DFT results

| compound | symmetry | system | functional | result |
|---|---|---|---|---|
| antifluorite dimagnesium germanide | Fm-3m | substitutional Bi impurity at the Mg site, 1-in-32 replacement | r2SCAN | a 6.397 angstrom; avg. dopant–NN distance (4 neighbors) 2.911 angstrom; volume change per atom 1.480 % |
| Pb2Sn2S3Se | R-3m | substitutional Tl impurity at the Pb site, 1-in-8 replacement | r2SCAN | a 4.199 angstrom; c lattice constant 41.21 angstrom; avg. dopant–NN distance (6 neighbors) 3.116 angstrom; volume change per atom -0.318 % |